First-principles data

## regular Si-Si bond with added 2 H near the interface of SiO2 on Si0.5Ge0.5(001) strained to Si, at a depth of 1.6 Å in the Si0.5Ge0.5 from interface 1
r²SCAN results
remark: one site in one model; includes a wider rearrangement of the stack; its depth differs with its charge; not checked against measurements
binding energy (positive if bound) relative to 2 separate atoms of interstitial H 8.4 Å into the Si0.5Ge0.5 (Fermi level at the VBM of Si0.5Ge0.5): 2.85 eV
binding energy (positive if bound) relative to 2 separate atoms of interstitial H 8.4 Å into the Si0.5Ge0.5 (Fermi level at mid-gap of Si0.5Ge0.5): 2.60 eV
binding energy (positive if bound) relative to 2 separate atoms of interstitial H 8.4 Å into the Si0.5Ge0.5 (Fermi level at the CBM of Si0.5Ge0.5): 2.18 eV